With rev-vdW-DF2, we obtain for the band of the O-H stretch of OH bonded to Si (one mode per cell) at the reacting site after the step O-H* + SiH2I2 → O-SiH2I* + HI on α-cristobalite SiO2(101) with a single-silanol density of 4.9 nm⁻² (1.6 nm² cell) (remark: not checked against measurements; the product may have lower forms) a per-cell infrared absorption intensity for light polarized normal to the surface of 33 km/mol.